Computed values

When gaseous CoMe2 (name: dimethylcobalt) is calculated with binary-encounter-Bethe (BEB) theory on G0W0 levels//ωB97X-D3(BJ) (remark: not checked against measurements), the total electron-impact ionization cross section at 10 eV is 0.141 Å², the total electron-impact ionization cross section at 12 eV is 0.587 Å², the total electron-impact ionization cross section at 15 eV is 1.72 Å², the total electron-impact ionization cross section at 20 eV is 3.84 Å², the total electron-impact ionization cross section at 30 eV is 6.84 Å² and the total electron-impact ionization cross section at 50 eV is 9.40 Å². When gaseous YOCl (name: chlorooxoyttrium) is calculated with binary-encounter-Bethe (BEB) theory on G0W0 levels//ωB97X-D3(BJ) (remark: not checked against measurements), the total electron-impact ionization cross section at 10 eV is 0.0828 Å², the total electron-impact ionization cross section at 12 eV is 1.02 Å², the total electron-impact ionization cross section at 15 eV is 2.96 Å², the total electron-impact ionization cross section at 20 eV is 5.43 Å², the total electron-impact ionization cross section at 30 eV is 8.30 Å² and the total electron-impact ionization cross section at 50 eV is 10.6 Å². We ran binary-encounter-Bethe (BEB) theory on Hartree-Fock orbitals with an ωB97M-V threshold on gaseous RuMeF2 (name: difluoro(methyl)ruthenium) (remark: not checked against measurements) and found that its total electron-impact ionization cross section at 10 eV is 0.00458 Å².